Simulation summary

Sc4HfTiIr6 (C2/m)
functional: AM05
remark: doubtful: it includes the strain energy of another functional's geometry
ΔE_mix vs. Cmmm Sc2HfIr3 and Cmmm Sc2TiIr3: 4.186 meV atom⁻¹